DFT results

formula, space group, system, theory, remark, result, measured
Ta5SeS2, P4/nmm, -, r²SCAN+D4, -, shear modulus of elasticity 47 GPa; E-modulus 117 GPa, -
Li12Nb2Sb2O15(O2), Cm, -, HSE, -, calculated energy gap 5.18 eV, -
CaAs2O4, P42/mbc, -, r²SCAN, with most of the surface rearranged, weighted surface energy of the Wulff shape 0.25 J/m²; fraction of the Wulff shape covered by the predominant {hkl} family 98 %; equilibrium crystal shape (ECS) flatness 1.07; crystal elongation from the Wulff construction 1; sphericity (Wulff construction) 0.86; nanoparticle formation energy (size 5 nm) -1.821 eV atom⁻¹, -
Ni4MgSc3, R-3m, -, r²SCAN, -, net spin moment 0.00 μ_B/atom, -
Sn2TeSe, R3m, (10-14) facet, r²SCAN+rVV10, -, specific surface energy 0.33 J/m², -
Cu3PtMg2, R-3m, (01-12) facet, r²SCAN, -, work function φ 4.05 eV, -
Al3Ga3Au4Ag2O12, C2/m, nonmagnetic calculation, HSE, -, enthalpy of formation -1.60 eV atom⁻¹, -
WMg3O6, R-3, -, r²SCAN, -, density 5.38 g/cm3; formation energy ΔEcp relative to the most competing phases 33 meV/atom; cohesive energy Ec 5.76 eV atom⁻¹, -
calcium dioxide, C2/c, -, r²SCAN+rVV10, -, density 3.28 g/cm3; formation energy ΔEcp relative to the most competing phases -17 meV/atom; cohesive energy Ec 4.86 eV atom⁻¹, CaO2 (I4/mmm): density 3.23 g/cm³
Mo6CaLiNaSe8, P1, -, r²SCAN, -, density 5.86 g/cm3; formation energy ΔEcp relative to the most competing phases 26 meV/atom; cohesive energy Ec 4.38 eV atom⁻¹, -
OsFe6Re4Ta2, R-3m, -, r²SCAN, -, volume per atom 13.4 A^3/atom, -
SnPd2Cs, Pmmn, (0 0 1) facet, r²SCAN, -, specific surface energy 0.18 J/m², -
GaAl5O9, C2/m, -, r²SCAN, -, B0 201 GPa, -
orthorhombic perovskite bismuth indate, Pna2_1, -, "r²SCAN, without spin-orbit coupling, averaged at 300 K, over all directions", -, mean hole effective mass mh* 3.14 mₑ, -
Ir2Re, Pnma, -, r²SCAN, -, net spin moment 0.00 μ_B/atom, -
sodium aluminum dioxide, Cc, -, HSE, -, calculated energy gap 4.74 eV, -
LuHf2Pt3Sn2Bi, P-4m2, -, HSE06 with spin-orbit coupling, -, offset of the lowest direct bandgap above the fundamental bandgap (HSE06 hybrid functional with spin–orbit interaction) 0.00 eV; decrease in the HSE06 bandgap on including SOC 0.10 eV, -
CH3NH3TlGe2Cl5F, P1, -, r²SCAN+rVV10, -, enthalpy of formation -0.86 eV atom⁻¹, -
Ti5N6, P-4m2, -, r²SCAN, -, volume per atom 10.7 A^3/atom, -
BaSiTeSe2, Pnma, -, r²SCAN, -, density 4.99 g/cm3; formation energy ΔEcp relative to the most competing phases 78 meV/atom; cohesive energy Ec 3.96 eV atom⁻¹, -
Mg22SnTe24, Pmm2, interstitial Ag, r²SCAN, may include the filling of a band, binding energy Eb of one inserted Ag atom 0.27 eV, -
Sc8Cs6O15, C2/m, -, r²SCAN+rVV10, -, enthalpy of formation -3.09 eV atom⁻¹, -
La9C48O8, P-3m1, -, r²SCAN+rVV10, -, net spin moment 0.00 μ_B/atom, -
Nb4Ta2CuBa4RbO20, Pm, -, r²SCAN, -, net spin moment 0.00 μ_B/atom, -